Ta3Nb3C2N4 in Pm | SCAN | DOS near EF (about ±0.4 eV): 0.225 states/eV per atom